Calculated properties

crystal & space group & method & average DOS within approximately ±0.2 eV of the Fermi level [states/eV per atom] & spin polarization near the Fermi level [%] & largest single-site spin moment (m$_{max}$) [Bohr magnetons] \\
\hline
orthorhombic Fe$_4$Co$_3$Ni & No. 65 & LDA (VWN) & 1.101 & -71.50 & 2.709 \\